Q: What does PET-OMAD-S (machine-learned potential) give for MgSnTe₂ in R3̄m?
A: The VRH shear modulus G is 23.94 GPa, the VRH-averaged elastic modulus E is 60.96 GPa, the C11 is 73.96 GPa, the C12 is 23.83 GPa, the C13 is 34.83 GPa and the C33 is 68.74 GPa.

Task: estimate the HSE06 hybrid DFT result for BeZnSi2As4 in I-42m.
Answer: theoretical bandgap 1.2 eV

Q: What does HSE06 hybrid DFT give for BeCd2Zn2Te5 in R3m?
A: The volume is 30 Å^3/atom.

Task: estimate the r2SCAN meta-GGA result for AlGaSe5 in I-4 (at 1 GPa).
Answer: minimum optical phonon frequency ω_min at the Γ point (imaginary modes negative) 93.31 cm⁻¹, mean electronic dielectric constant ε_∞ 9.064, long-wavelength index of refraction (isotropic average) 3.011 and birefringence Δn (n_e − n_o) -0.675

Q: What does r2SCAN meta-GGA give for Au₃Co₂NiO₆ in C2/m (remark: not the ground state)?
A: The crystal density is 10.76 g/cm³, the mean NN distance is 1.955 angstrom, the length of lattice vector a is 5.057 angstrom, the length of lattice vector b is 8.747 angstrom, the unit-cell parameter c is 6.255 angstrom and the angle β between the conventional lattice vectors a and c is 105.6 degrees.

Task: estimate the HSE06 hybrid DFT result for C₂TiW₂ in Immm.
Answer: compression modulus 276 GPa

Q: What does DFT (PBEsol) give for Ga₃HfN₃Zr₅ in Cm?
A: The compression modulus is 156 GPa.

Task: estimate the r2SCAN+SOC result for Ti2ZnAl in P4/mmm.
Answer: volume 16 Å^3/atom

Task: estimate the OFR2 result for CuMgPtTi in I4̄m2 (in the unit cell of MgTiIrPt).
Answer: DOS within ~0.2 eV of E_F 0.693 states/eV per atom and average electron speed at the Fermi level 3.075 10⁵ m/s

Q: What does LDA+SOC give for Hf2TiMnAl3 in P6mm?
A: The net magnetization is 0.2 Bohr magnetons per atom.

Task: estimate the DFT-LDA result for CaK₂STe₂Zn in Cm.
Answer: heat of formation -1.2 eV per atom

Task: estimate the DFT (PBEsol) result for AsCa₄OSb in I4mm (biaxially strained by +0.8% in the (100) plane) (remark: without LO-TO splitting).
Answer: top zone-centre optical mode 387 cm⁻¹

Task: estimate the HSE06 hybrid DFT result for Al₂As₂Ga₂GeSe in C2.
Answer: heat of formation -0.5 eV per atom

Task: estimate the DFT (PBEsol) result for Cd3HgZn2Se6 in P3m1.
Answer: volume 26 Å^3/atom

Q: What does DFT-LDA give for Ag₂GaO₄ in I4₁/a?
A: The theoretical bandgap is 0.0 eV.

Task: estimate the DFT (PBEsol) result for AlPd₂Pt in Fmmm.
Answer: theoretical bandgap 0.0 eV